According to r2SCAN+SOC, trigonal V4Ti3Nb2 (space group P-3m1, #164) (+2% biaxial strain in the (0001) plane, other dimensions held) has an average DOS within approximately ±0.2 eV of the Fermi level of 1.176 states/eV per atom, a strain energy Es of 12.02 meV per atom and a mean in-plane normal stress in the tension-positive convention of 5.825 GPa.
At the SevenNet-0 (machine-learned potential) level, NbCo2Pt (space group P4/mmm) shows an elastic modulus C44 of 43.11 GPa, a Voigt-Reuss-Hill Poisson ratio ν_VRH of 0.378, a polycrystalline longitudinal sound velocity of 4.628 km/s, a shear sound speed (polycrystalline) of 2.053 km/s and a θD from elastic constants of 288.9 K.
According to r2SCAN+D3(BJ), trigonal V2Sn2STe7 (space group P3m1, #156) has a formation energy of -0.18 eV atom⁻¹.
At the SevenNet-l3i5 (machine-learned potential) level, Zr5Au4Co (space group P4/mmm) shows an elastic modulus C11 of 135.3 GPa, an elastic modulus C12 of 106.4 GPa, an elastic modulus C13 of 133.2 GPa, an elastic modulus C33 of 173.2 GPa and an elastic modulus C44 of -20.76 GPa.
At the DFT (PBEsol) level, orthorhombic VSe (space group Cmcm, #63) (+1.5% uniaxial strain along [010]) shows a largest on-site spin moment of 2.018 μ_B, a strain energy Es of 0.545 meV per atom and a longitudinal stress in uniaxial tension (+) or compression (−) of 0.807 GPa.
According to MACE-MPA-0 (machine-learned potential), monoclinic Sc6CN2 (space group C2/m, #12) (remark: without LO-TO splitting) has a maximum zone-center phonon frequency (no LO-TO splitting) of 492 1/cm.
At the r2SCAN meta-GGA level, ScInGaNiO6 (space group R3) shows a ρ_calc of 5.947 g cm⁻³, a mean nearest-neighbour (NN) spacing of 1.979 Å, a cell length a of 5.155 Å, a c-axis lattice parameter of 13.98 Å and a mean Ni-site bond distance (CN = 6) of 1.974 Å.
According to LAK, tetragonal NiRu2Mo (space group P4/mmm, #123) has an average DOS within approximately ±0.2 eV of the Fermi level of 0.596 states/eV per atom and a mean carrier speed at the Fermi energy of 4.963 10⁵ m/s.
At the BLYP+D3(BJ) level, monoclinic PNO2F6 (space group C2/m, #12) (-2% biaxial strain in the (001) plane) shows a volume of 10.9 Å^3/atom.
According to PBEsol+D3, trigonal SnInO3 (space group P-31m, #162) (-0.8% biaxial strain in the (0001) plane) has a calculated band gap Eg of 0.90 eV.
According to r2SCAN meta-GGA, tetragonal NbGaBa2O6 (space group P4/mmm, #123) (-2.4% uniaxial strain along [100]) (remark: without LO-TO splitting) has a maximum zone-center phonon frequency (no LO-TO splitting) of 676 1/cm.
According to r2SCAN+D3(BJ), orthorhombic TeO2 (space group Aea2, #41) has a ρ_calc of 6.285 g cm⁻³ and a cell length a of 6.024 Å. As measured, TeO2 (tetragonal, P41212) has a density of 5.99 g/cm³ (298 K, X-ray density).
According to HSE06 hybrid DFT, orthorhombic Al4NP2Sb (space group Pmm2, #25) has an average DOS within approximately ±0.2 eV of the Fermi level of 0.030 states/eV per atom.
According to MACE-MPA-0 (machine-learned potential), orthorhombic BiNiBa4O8 (space group Cmmm, #65) (+1.5% uniaxial strain along [001]) has a volume of 17.1 Å^3/atom.
According to r2SCAN meta-GGA, TaAlGe (space group Cmcm) has an average DOS within approximately ±0.2 eV of the Fermi level of 0.254 states/eV per atom.
At the HSE06 hybrid DFT level, trigonal Pb3S2Te (space group P-3m1, #164) (P-3m1 order with 33% unlike pairs) shows a volume of 29.0 Å^3/atom.
According to DFT (PBEsol), triclinic SnAg2SiTe4 (space group P1, #1) (+4.5% uniaxial strain along [010]) (remark: doubtful: the gap is so narrow that the bands may be inverted) has a directional harmonic mean hole mass ⟨1/mh*⟩⁻¹ of 0.207 m_e.
At the rev-vdW-DF2 level, rhombohedral ScSb3Se6 (space group R-3m, #166) (+1% biaxial strain in the (0001) plane) (remark: doubtful: the gap is so narrow that the bands may be crossed or inverted) shows a calculated band gap Eg of 0.08 eV.
According to HSE06 hybrid DFT, monoclinic Pd5Mn3 (space group P2/m, #10) has an average DOS within approximately ±0.4 eV of the Fermi level of 0.254 states/eV per atom and a largest on-site spin moment of 4.406 μ_B. In experiments on Pd5Mn3 (orthorhombic, Cmmm), the ordered moment is 4.2 μB (powder, for Mn, one of two inequivalent Mn sites, neutron diffraction).
According to optB88-vdW, Ru5RhPt2 (space group P3m1) has an average DOS within approximately ±0.2 eV of the Fermi level of 1.045 states/eV per atom.
According to SOGGA, full-Heusler ZrCo2Ga (space group Fm-3m) has a volume of 13.2 Å^3/atom.
According to rev-vdW-DF2, monoclinic AsOF (space group P21, #4) (+1% biaxial strain in the (010) plane, other dimensions held) has a directional harmonic mean hole mass ⟨1/mh*⟩⁻¹ of 1.919 m_e, a strain energy Es of -0.157 meV per atom and a mean in-plane normal stress in the tension-positive convention of 0.316 GPa.
According to DFT (PBEsol), monoclinic Al3Ga3ScN7 (space group Cm, #8) (-3% uniaxial strain along [010]) has a directional harmonic mean hole mass ⟨1/mh*⟩⁻¹ of 0.953 m_e, a strain energy Es of 9.268 meV per atom and a longitudinal stress in uniaxial tension (+) or compression (−) of -8.756 GPa.
According to HSE06 hybrid DFT, rhombohedral Ga4In3Sb3As4 (space group R3m, #160) (-1% biaxial strain in the (10-10) plane) has a calculated band gap Eg of 0.00 eV.
According to DFT-LDA, tetragonal Al4CuTa5 (space group P4/mmm, #123) has an average DOS within approximately ±0.2 eV of the Fermi level of 0.509 states/eV per atom.
According to PET-MAD-S 1.6 (machine-learned potential), trigonal PdAs2O6 (space group P-31m, #162) (-1% biaxial strain in the (10-10) plane) has a volume of 10.4 Å^3/atom.
At the SG4 level, Ta3CoNi2Si3 (space group P3m1) (remark: doubtful: the average over energy may be far from the value at the Fermi level itself, and can even change the other way) shows an average DOS within approximately ±0.2 eV of the Fermi level of 0.553 states/eV per atom.
At the HSE06 hybrid DFT level, tetragonal Ta2Y3N5O2 (space group I4/mmm, #139) shows a volume of 13.2 Å^3/atom.
At the rVV10 level, monoclinic C12H8AgN5O3 (space group C2, #5) (at 3 GPa) shows a conduction-band effective mass of 1.96 m_e.
According to OFR2, trigonal Nb3TiSi2Sn2 (space group P3m1, #156) has a calculated band gap Eg of 0.00 eV.
At the r2SCAN meta-GGA level, tetragonal In3AgFe2 (space group P4/mmm, #123) shows a magnetization M of 0.80 μB/atom.
At the DFT (PBEsol) level, monoclinic V2MgP2O10 (space group C2/m, #12) (+2% uniaxial strain along [010]) shows a largest on-site spin moment of 0.675 μ_B, a strain energy Es of 3.566 meV per atom and a longitudinal stress in uniaxial tension (+) or compression (−) of 4.883 GPa.